At the HSE06 on r2SCAN geometries level, an H on metal at an O vacancy holding one H (charge +1) in amorphous oxide of In and Zn in the atomic ratio 5:1 (remark: such values missed their lab check, which had only other elements; a learned potential made the glass; some sites include a lasting rearrangement of the glass) shows a size of the quadrupole coupling C_Q of ²H (mean over 21 sites) of 0.048 MHz, a size of the quadrupole coupling C_Q of ²H (lowest of 21 sites) of 0.014 MHz, a size of the quadrupole coupling C_Q of ²H (highest of 21 sites) of 0.081 MHz, a scatter (1σ) of the size of the quadrupole coupling C_Q of ²H (over 21 sites) of 0.014 MHz, a size of the quadrupole coupling C_Q of ²H (mean over the 10 sites where it's bonded to 2 In) of 0.049 MHz and a size of the quadrupole coupling C_Q of ²H (mean over the 4 sites where it's bonded to 3 In) of 0.044 MHz.
At the LAK on r2SCAN geometries level, an H on metal at an O vacancy holding one H (charge +1) in amorphous oxide of In and Ga in the atomic ratio 3:1 (remark: such values missed their lab check, which had only other elements; a learned potential made the glass; some sites aren't minima in HSE06; some sites include a lasting rearrangement of the glass) shows a size of the quadrupole coupling C_Q of ²H (mean over the 6 sites where it's bonded to 1 In and 1 Ga) of 0.068 MHz.
At the HSE06 on r2SCAN geometries level, an H on metal at an O vacancy holding one H (charge -1; with two electrons trapped on metals) in a-InGaZnO (In:Ga:Zn = 2:1:3) (remark: such values missed their lab check, which had only other elements; a learned potential made the glass; most sites may ionize in a larger cell; some sites aren't minima in HSE06; some sites include a lasting rearrangement of the glass; most sites are probably less stable than at charge +1) shows a size of the quadrupole coupling C_Q of ²H (mean over 25 sites) of 0.057 MHz, a size of the quadrupole coupling C_Q of ²H (lowest of 25 sites) of 0.035 MHz, a size of the quadrupole coupling C_Q of ²H (highest of 25 sites) of 0.091 MHz, a scatter (1σ) of the size of the quadrupole coupling C_Q of ²H (over 25 sites) of 0.013 MHz, a size of the quadrupole coupling C_Q of ²H (mean over the 4 sites where it's bonded to 2 In) of 0.046 MHz and a size of the quadrupole coupling C_Q of ²H (mean over the 5 sites where it's bonded to 1 In and 1 Zn) of 0.066 MHz.
According to r2SCAN, an H on metal at an O vacancy holding one H (charge +1) in a-InGaZnO (In:Ga:Zn = 1:3:6) (remark: such values missed their lab check, which had only other elements; a learned potential made the glass; some sites include a lasting rearrangement of the glass) has a size of the quadrupole coupling C_Q of ²H (mean over 24 sites) of 0.060 MHz, a size of the quadrupole coupling C_Q of ²H (lowest of 24 sites) of 0.025 MHz, a size of the quadrupole coupling C_Q of ²H (highest of 24 sites) of 0.088 MHz, a scatter (1σ) of the size of the quadrupole coupling C_Q of ²H (over 24 sites) of 0.017 MHz, a size of the quadrupole coupling C_Q of ²H (mean over the 10 sites where it's bonded to 1 Ga and 1 Zn) of 0.065 MHz and a size of the quadrupole coupling C_Q of ²H (mean over the 7 sites where it's bonded to 2 Zn) of 0.060 MHz.